Simulation summary

At the LDA level, UO2H2 (R-3m) shows a formation energy per atom of -1.59 eV atom⁻¹. At the SevenNet-l3i5 (machine-learned potential) level, Al3Zn2AuY3 (P-62m) shows an average volume per atom of 20.6 Å3/atom. At the PET-OMat-S (machine-learned potential) level, Tl2TeCl4Br2 (I4/mmm) shows a formation energy per atom of -0.93 eV atom⁻¹. At the r²SCAN level, SiGe3 (P3m1) shows a computed energy gap of 0.40 eV. At the LDA level, USbBi (P4/nmm) (+1.2% (001) biaxial strain) shows a magnetic moment of 0.00 μB per atom. In experiments on CrTe (NiAs type, P63/mmc), the ordered moment is 2.45 μB (for Cr). At the PBEsol+SOC level, chromium monotelluride (CrTe) (I-4m2) (remark: not the ground state) shows a density of states N(E) averaged over approximately E_F ± 0.4 eV of 0.513 states/eV per atom, a maximum local spin moment of 3.589 μ_B and a maximum absolute local orbital moment of 0.025 μ_B. At the r²SCAN level, Zn2MgSeTe2 (P3m1) shows a hole conductivity effective mass (directional harmonic mean) of 0.326 mₑ, a Hill shear modulus of 21.00 GPa, an E_Hill of 54.99 GPa, a C11 of 78.93 GPa and a C12 of 32.26 GPa. At the MACE-MPA-0 (machine-learned potential) level, FeAg2Al3Ga3 (P-62m) shows a Hill shear modulus of 21.05 GPa, an E_Hill of 58.07 GPa, a C11 of 120.6 GPa, a C12 of 80.82 GPa, a C13 of 57.62 GPa and a C33 of 100.0 GPa.